Formula & Symmetry & Case & Method & Remark & Lattice thermal conductivity at 300 K with a boundary scattering length of 20 nm [W/(m K)] & Lattice thermal conductivity at 300 K with a boundary scattering length of 100 nm [W/(m K)] & Lattice thermal conductivity at 300 K with a boundary scattering length of 1000 nm [W/(m K)] \\
\hline
4H-SiC & P63mc & point defect Ga_C, polytype 4H, C h-site, defect charge +2, spin 2S = 3, no carrier-phonon scattering, N_def = 1×10²⁰ cm⁻³, orientational average & PBEsol (partly with r2SCAN force constants) + T-matrix and Boltzmann transport & the same calculation in r2SCAN missed its lab check on dopants that give free carriers; the defect's scattering is probably a little low; leaves out scattering by the defect's spin or reorientation; from a small supercell, whose images affect the defect strongly & 23.4 & 48.1 & 79.2 \\